Simulation summary

We ran LAK on r2SCAN geometries on an In atom (bonded to 5 O and 1 H; to 6 O without the defect; 2.32 Å from the defect) at an O vacancy holding one H (charge +1; as H on metal; the missing O was bonded to 4 In; nearest metals In at 1.9 Å, In at 2.2 Å, In at 2.3 Å, In at 2.5 Å and In at 3.7 Å) in amorphous In2O3 (remark: such values missed their lab check, which had only other elements; a learned potential made the glass) and found that its quadrupole coupling C_Q of ¹¹⁵In is 276 MHz.
When Ir(CH3C(CH2)CH3)F5 adsorbed on the Al/Ir-terminated IrAl(110) surface is calculated with optB88-vdW//rev-vdW-DF2 (remark: the same calculation in rev-vdW-DF2 missed its lab check), the formation energy (against Ir(s), CH4(g), HF(g) and H2(g)) is 2.55 eV.
When Ru at an interstitial site (Ru_i) in Si (charge +1, spin 1/2, about D2d symmetry, nucleus: Si with 4 Si at 2.33 to 2.36 Å, 4.8 Å from the atom with the most spin, mean of 4 alike) is calculated with DD-PBE0 on HSE06 geometries (remark: the isotropic part lacks core polarization), the isotropic ²⁹Si hyperfine coupling a is 3.84 MHz and the axial ²⁹Si hyperfine coupling b (A∥ = a + 2b) is 0.16 MHz.
When the etch step *TiCl2 + *O + HF(g) + H2O(g) → *TiCl2-F + *O-H + H2O(g) (HF splitting its H-F bond over TiCl2 and O, with H2O as the proton's relay) on chlorinated (110) surface of rutile TiO2 bearing 2.6 Cl/nm² at terminal sites and 2.6 Cl/nm² at bridging sites (reactant geometry around one Ti of the site: r(Ti-O) = 1.83, 1.84, 1.96, 2.01 Å, r(Ti-Cl) = 2.47, 2.50 Å, in-plane cell area 1.15 nm²) is calculated with r2SCAN+rVV10 (remark: not checked against measurements; a barrierless path may exist; a higher saddle may lie on the way; includes the strain of a crowded layer; other bonds change too; sensitive to the slab's thickness; the barrier may be largely the molecule's release from another site; the product isn't quite the equation's; the saddle covers only a later part of the step; the saddle covers only part of the step), the reverse barrier (from the adsorbed products) is 0.23 eV.
When the reaction [C6H4N3]* + Ru(tmm)(CO)3 → [C6H4N3]Ru(tmm)(CO)2* + CO (Ru(tmm)(CO)3 = tricarbonyl(trimethylenemethane)ruthenium) at a full inhibitor layer of benzotriazole (bound by benzotriazole + OH* → C6H4N3* + H2O; 2.1 per nm²), less one molecule per cell, on amorphous SiO2 with 4.1 OH per nm² (1.45 nm² cell) is calculated with optB88-vdW//r2SCAN+rVV10 (remark: not checked against measurements; one patch of a glass that a learned potential made; the reference layer relaxed to a lower form; the slab has a lower form), the reaction energy (from the separated reactants to the adsorbed products) is 0.41 eV and the reaction energy (from the separated reactants to the separated products) is 0.65 eV.
We ran ωB97M-V//ωB97X-D3(BJ) on gaseous AlH2(iBu) (name: dihydrido(isobutyl)aluminium) and found that its vertical ionization energy is 9.66 eV and its adiabatic ionization energy is 8.64 eV.
We ran r2SCAN meta-GGA on a Zn atom (bonded to 4 O; 3.70 Å from the defect) at an O vacancy (charge 0; the missing O was bonded to 2 In and 1 Zn; nearest metals Zn at 1.6 Å, In at 1.9 Å, In at 2.3 Å, Zn at 2.7 Å and Zn at 3.1 Å) in amorphous In-Zn-O with In:Zn = 1:3 (remark: not checked against measurements; a learned potential made the glass; it may ionize in a larger cell; with the core hole its sign may differ) and found that its initial-state Zn 1s binding-energy shift (relative to its element's mean in the defect-free film) is -0.14 eV and its initial-state Zn 1s binding-energy shift (relative to the same atom without the defect) is 0.01 eV.
We ran RPBE//r2SCAN+rVV10 on the reaction H2O(g) → OH* + H* (dissociative adsorption; OH goes to the Si atom and H to the Ge atom) at neighbouring atoms of two dimers in one row (bare Si and bare Ge) on clean Si(001)-(2×1) (cell cross-section 2.36 nm² parallel to the surface) (remark: not checked against measurements; the adsorbed state is at another site) and found that its adsorption energy before reaction (negative if bound) is -0.45 eV.
We ran r2SCAN-D4//PBE0-D3(BJ) on the gas-phase reaction TaBr5 + H2O → TaBr4(OH) + HBr (remark: not checked against measurements; the barrier from the reactants' complex may be much higher) and found that its activation enthalpy at 298 K (one step, from separated reactants) is 0.5 kJ/mol.
We ran HSE06 hybrid DFT on monoclinic HfO2 (P21/c) with uncompensated O vacancies on 1.56% of O sites (fully relaxed Hf32O63 supercell) (remark: not checked against measurements) and found that its calculated band gap (counting any defect levels) is 2.67 eV.
We ran ωB97M-V//r2SCAN+rVV10 on Ga2Cl6 on hydroxylated α-Al2O3(0001) with 15.3 bridging OH per nm² (molecular adsorption, coverage 0.73 nm⁻²) (remark: not checked against measurements; partly dissociated, with a bond stretched by over 18%; at best metastable, as a reacted form is lower in r2SCAN+rVV10) and found that its adsorption energy (negative if bound) is -2.63 eV.
We ran r2SCAN meta-GGA on N-site O at an a-type TED in GaN (No. 186) (Burgers vector 1/3⟨11-20⟩, line along [0001], glide plane (1-100), core structure: 5/7 ring, one defect per 10.4 Å of line) (remark: this method missed its lab check in Si) and found that its binding energy to the dislocation (positive if they attract, Fermi level 1.14 eV above the valence band) is 1.22 eV and its binding energy to the dislocation (positive if they attract, Fermi level 1.99 eV above the valence band) is 2.37 eV.
We ran r2SCAN + T-matrix and Boltzmann transport on Fe at the Zn position (Fe_Zn) in ZnO (defect charge +1, spin moment 5 μ_B, concentration 1·10²⁰ cm⁻³, neglecting scattering by free electrons and holes) (remark: this method missed its lab check on dopants that give free carriers; leaves out scattering by the defect's spin or reorientation) and found that its mean phonon-defect scattering rate from the mass change alone (1.5 THz) is 0.020 ns⁻¹, its mean phonon-defect scattering rate from the mass change alone (2 THz) is 0.072 ns⁻¹, its mean phonon-defect scattering rate from the mass change alone (3 THz) is 0.99 ns⁻¹ and its mean phonon-defect scattering rate from the mass change alone (4 THz) is 1.8 ns⁻¹.
We ran ωB97M-V/SMD//B3LYP-D4 on acidic Ge–N hydrolysis of Ge(OH)3-NH2 (oxidized Ge nitride surface cluster) with H3O⁺(aq) (1 M etchant, 3 more waters treated explicitly, associative channel) (remark: this method missed its lab check) and found that its electronic energy of the product complex relative to the separated reactants is -123.8 kJ/mol.
We ran r2SCAN with HSE06 band edges on C at the Hf position (C_Hf) in polar orthorhombic HfO2 (No. 29) (remark: a further charge may be stable) and found that its lowest stable charge is -4 e.
When wurtzite AlN alloyed with Zn and V at 16.7% and 8.33% of the cation sites, respectively (no applied stress, one SQS realization with cell contents Al36Zn8V4N48) is calculated with r2SCAN+rVV10, the effective coordination number of N is 3.8 and the mean bond length of N is 1.894 Å.